Simulation summary

| Crystal | Symmetry | System | Theory | Remark | Result |
|---|---|---|---|---|---|
| ordered PbZr₀.₅Ti₀.₅O₃ | R3m | arsenic interstitial defect | r2SCAN with HSE06 band edges | a lower state may be missing; an unsure finite-size correction; such peaks were too low in GaN | free-to-bound emission peak (radiative hole capture, initial q = +4) 1.17 eV |
| yttrium aluminum nitride YAl₃N₄ | Cm | ruthenium substituting for yttrium, chemically ordered alloy | r2SCAN with HSE06 band edges | such peaks were too low in GaN | free-to-bound emission peak (radiative hole capture, initial q = 0) 1.67 eV |
| 2H-molybdenum(IV) sulfide | P6₃/mmc | titanium interstitial defect | r2SCAN+rVV10 with HSE06 band edges | a lower state may be missing; such peaks were too low in GaN | free-to-bound emission peak (radiative hole capture, initial q = +1) 1.10 eV |
| zinc-blende aluminum monophosphide | - | titanium substituting for aluminum | r2SCAN with HSE06 band edges | such peaks were too low in GaN; this method missed its lab check on levels | free-to-bound emission peak (radiative hole capture, initial q = 0) 1.15 eV |
| paratellurite (tellurium(IV) oxide) | - | nitrogen substituting for oxygen | r2SCAN with HSE06 band edges | such peaks were too low in GaN; this method missed its lab check on levels | PL peak position for radiative electron capture by the 0 charge state 1.83 eV |
| 3C-carborundum | F4̄3m | titanium substituting for carbon | r2SCAN with HSE06 band edges | a lower state may be missing; such peaks were too low in GaN; this method missed its lab check on levels | free-to-bound emission peak (radiative hole capture, initial q = +1) 1.57 eV |
| 2H-molybdenum(IV) selenide | - | tin substituting for selenium | r2SCAN+rVV10 with HSE06 band edges | such peaks were too low in GaN | PL peak position for radiative electron capture by the 0 charge state 0.66 eV |
| HfZrO4 | P21 | W on Zr's site, an ordered alloy | r2SCAN with HSE06 band edges | such peaks were too low in GaN | free-to-bound emission peak (radiative hole capture, initial q = +1) 2.16 eV |
| GeSi3 | P-4m2 | Li on Si's site, an ordered alloy, on the 2g site with 2 Si + 2 Ge neighbours at a mean 2.38 Å | r2SCAN with HSE06 band edges | a charge may not be stable; such peaks were too low in GaN; this method missed its lab check on levels | free-to-bound emission peak (radiative hole capture, initial q = -1) 0.52 eV |
| polar orthorhombic zirconium oxide | - | manganese substituting for zirconium | r2SCAN with HSE06 band edges | such peaks were too low in GaN; this method missed its lab check on levels | free-to-bound emission peak (radiative hole capture, initial q = -2) 1.87 eV |
| GeAsSe | Pnna | nitrogen interstitial defect | r2SCAN+rVV10 with HSE06 band edges | a lower state may be missing; such peaks were too low in GaN | free-to-bound emission peak (radiative hole capture, initial q = -1) 1.20 eV |
| cubic yttrium(III) oxide | - | carbon substituting for oxygen | r2SCAN with HSE06 band edges | such peaks were too low in GaN | free-to-bound emission peak (radiative hole capture, initial q = 0) 1.30 eV |